Computed values

Compound & Case & Functional & Remark & Result \\
\hline
crystalline Ag3Ni/a-ZrO2 interface & - & r2SCAN with HSE06 band edges & a learned potential made the glass; doubtful & ΦBp 3.63 eV \\
RuAl2 (111)/cubic C (111) & - & r2SCAN+rVV10 & - & d_min (film–substrate) 1.95 angstrom \\
P63/mmc Ta2GaC(0001) on P-3m1 CaI2(0001) & - & r2SCAN+rVV10 & this method failed a lab check: work of separation & interfacial work of separation 0.46 J/m2 \\
substitutional Ga at the SiO2/Si(001) interface, Si site, abrupt interface model & 1.69×10¹⁴ per cm² & r2SCAN & a nearly equal site gives another shift; energies inside the insulator are largely the cost of charging the slab; an idealized interface; this method failed its lab check & energy of the substitutional solute deep inside the Si region, relative to the primary interface site 0.08 eV; substitutional dopant energy in the sixth silicon atomic layer from the interface, referenced to the primary interface site 0.04 eV; E_rel (substitutional, Si atomic layer 3, main interface site = 0) 0.00 eV; substitutional impurity energy in the second atomic plane of silicon, referenced to the principal interface site 0.02 eV; relative energy when substituting for Si in the first Si atomic layer (main interface site = 0) 0.87 eV; energy change on moving the impurity from the main interface site to the Si site in the bulk of SiO2 4.61 eV \\